DFT results

Compound & Symmetry & System & Functional & Result \\
\hline
CrO4Zn & Cmcm & at 300 K & r2SCAN meta-GGA & phonon frequency below which 50% of the heat is carried for a grain size of 100 nm 86 1/cm; phonon frequency below which 90% of the heat is carried for a grain size of 100 nm 214 1/cm \\
TaVO5 & P21/c & holes & HSE06 hybrid DFT & maximum power factor divided by relaxation time at 300 K 12 ×10¹⁰ W/(m K² s); maximum power factor divided by relaxation time at 600 K 17 ×10¹⁰ W/(m K² s); maximum power factor divided by relaxation time at 900 K 19 ×10¹⁰ W/(m K² s) \\